According to ωB97X-D3(BJ), gaseous Ir(CO) (name: carbonyliridium) has a ZPE of 0.223 eV.

According to ωB97X-D3(BJ), gaseous MoCp(NH2)⁺ (quartet, cation of: amido(cyclopentadienyl)molybdenum) has a ZPE of 3.001 eV.

At the ωB97X-D3(BJ) level, gaseous WF5(SH)⁻ (doublet, anion of: pentafluoro(sulfanyl)tungsten) shows a ZPE of 0.548 eV, a minimum harmonic frequency ω_min of 112 cm-1 and a highest harmonic frequency ω_max of 2729 cm-1.

At the ωB97X-D3(BJ) level, gaseous AsO2⁻ (singlet, anion of: arsenic dioxide) shows a ZPE of 0.138 eV.